Computed values

ordered AgGaTe0.5Se1.5 [C2, No. 5] (wavelength: 10600) was studied in crystal optics for second-harmonic generation (r²SCAN's bands, shifted to HSE06's gap), where its walk-off of the best phase-matched direction at 10600 nm equals 0.3 degrees, its birefringence at 10600 nm equals 0.036 and its shortest phase-matched harmonic equals 1704 nm.